{"compound": "GeO2", "space_group": "C2", "method": "DFT (r2SCAN)", "elastic constant C44 [GPa]": 17.2, "elastic constant C55 [GPa]": 20.2, "elastic constant C66 [GPa]": 12.3, "elastic constant C15 [GPa]": -0.1, "elastic constant C25 [GPa]": -9.1, "elastic constant C35 [GPa]": -3.4}
{"compound": "Ba2ZrSe2S2", "space_group": "I4/mmm, tetragonal", "system": "electrons", "method": "HSE06 + spin-orbit coupling", "Seebeck coefficient at room temperature and a carrier concentration of 1e+18 cm⁻³ [μV/K]": -447, "Seebeck coefficient at room temperature and a carrier concentration of 1e+19 cm⁻³ [μV/K]": -249, "Seebeck coefficient at room temperature and a carrier concentration of 1e+20 cm⁻³ [μV/K]": -68}
{"compound": "europium calcium oxyborate (Ca4EuO(BO3)3)", "space_group": "Cm, monoclinic", "method": "DFT (r2SCAN)", "remark": "without LO-TO splitting", "highest-frequency Γ mode without LO–TO splitting [1/cm]": 1343}
{"compound": "PdSb2O6", "space_group": "P42/mnm, tetragonal", "system": "for T = 300 K", "method": "DFT (r2SCAN)", "intragranular κ_lat along the a axis (grain size 100 nm) [W/m-K]": 14, "κL along b in a single 100 nm grain [W/m-K]": 14, "grain-interior phonon thermal conductivity parallel to c at 100 nm grain size [W/m-K]": 14}
{"compound": "K2Pb2O3", "space_group": "I213", "system": "holes", "method": "r²SCAN + spin-orbit coupling", "maximum power factor per unit relaxation time (PF/τ) at room temperature [×10¹⁰ W/(m K² s)]": 2.2, "maximum power factor per unit relaxation time (PF/τ) at 600 K [×10¹⁰ W/(m K² s)]": 5.9, "maximum power factor per unit relaxation time (PF/τ) at 900 K [×10¹⁰ W/(m K² s)]": 11}
{"compound": "LiP5", "space_group": "Pna21, orthorhombic", "method": "DFT (r2SCAN)", "remark": "signs depend on the cell's orientation", "second-harmonic generation coefficient d33 [pm/V]": 11.8, "second-harmonic generation coefficient d31 [pm/V]": 0.73, "second-harmonic generation coefficient d32 [pm/V]": 0.51}
{"compound": "calcium copper arsenate hydroxide (CaCu(AsO4)(OH))", "space_group": "P212121, orthorhombic", "method": "DFT (r2SCAN)", "average on-site force constant of Ca [N/m]": 106, "average on-site force constant of Cu [N/m]": 231, "average on-site force constant of H [N/m]": 240, "average on-site force constant of As [N/m]": 763, "average on-site force constant of O [N/m]": 276}
{"compound": "Mg2ZnTeO6", "space_group": "R3, rhombohedral", "system": "holes", "method": "r²SCAN + spin-orbit coupling", "Seebeck coefficient at 900 K and a carrier concentration of 1e+18 cm⁻³ [μV/K]": 860, "Seebeck coefficient at 900 K and a carrier concentration of 1e+19 cm⁻³ [μV/K]": 661, "Seebeck coefficient at 900 K and a carrier concentration of 1e+20 cm⁻³ [μV/K]": 463, "Seebeck coefficient at 900 K and a carrier concentration of 1e+21 cm⁻³ [μV/K]": 265}
{"compound": "Ca6NbO8", "space_group": "Fm-3m, cubic", "method": "PBEsol+U", "εs": 13.1}
{"compound": "Cd4TeSe2S", "space_group": "I-42m, tetragonal", "system": "electrons", "method": "HSE06 + spin-orbit coupling", "Seebeck coefficient at room temperature and a carrier concentration of 1e+18 cm⁻³ [μV/K]": -226, "Seebeck coefficient at room temperature and a carrier concentration of 1e+19 cm⁻³ [μV/K]": -78, "Seebeck coefficient at room temperature and a carrier concentration of 1e+20 cm⁻³ [μV/K]": -22}
{"compound": "manganotapiolite (manganese tantalate)", "system": "for T = 300 K", "method": "r²SCAN+U", "lattice thermal conductivity along the a axis [W/m-K]": 6.9, "κL along b [W/m-K]": 6.9, "lattice thermal conductivity κl in the c direction [W/m-K]": 5.7}
{"compound": "LaMg2VN4", "space_group": "Pmn21, orthorhombic", "method": "DFT (r2SCAN)", "one-dimensional rms displacement of La atoms at 0 K [angstrom]": 0.036, "one-dimensional rms displacement of Mg atoms at 0 K [angstrom]": 0.052, "one-dimensional rms displacement of V atoms at 0 K [angstrom]": 0.036, "one-dimensional rms displacement of N atoms at 0 K [angstrom]": 0.057}
{"compound": "SrCa2S3", "space_group": "P-3m1", "system": "at 300 K", "method": "DFT (r2SCAN)", "cubic anharmonic force as a percentage of the harmonic force at classical thermal displacements": 18, "100 × τ_4ph⁻¹/τ_total⁻¹ for heat-carrying modes": 11, "percentage contribution of tunneling to thermal conductivity": 2}
{"compound": "Y2HfN3", "space_group": "P-3m1, trigonal", "method": "PBEsol + spin-orbit coupling", "(1/ρ)(dρ/dT) at room temperature [% per K]": 0.47, "77 K resistivity [μΩ·cm]": 0.96, "ρ_wire (8 nm, 300 K, best of three axes) [μΩ·cm]": 32, "current-weighted electron mean free path at room temperature [nm]": 12, "Drude scattering time τ at room temperature [fs]": 13, "κe (Wiedemann–Franz, 300 K) [W/m-K]": 52}
{"compound": "lithium fluoride (LiF)", "space_group": "Fm-3m, cubic", "system": "for T = 300 K", "method": "DFT (r2SCAN)", "ω at 50% κph accumulation (100 nm grains) [1/cm]": 202, "ω at 90% κph accumulation (100 nm grains) [1/cm]": 309}
{"compound": "ZnAl4S7", "space_group": "Pmn21, orthorhombic", "system": "for T = 600 K", "method": "r²SCAN+rVV10", "ω at 50% κph accumulation (100 nm grains) [1/cm]": 49, "ω at 90% κph accumulation (100 nm grains) [1/cm]": 199}